Simulation summary

Hg6S5Se (P31m), on the lattice of Cd6S5Se by EV93 (remark: doubtful: so small a gap may close between the k-points) => calculated band gap 0.05 eV
TlGaF6 (R-3), +3% biaxial strain in the (0001) plane, other dimensions held by HSE06 (remark: doubtful) => hole mass (harmonic mean over directions) 1.769 m_e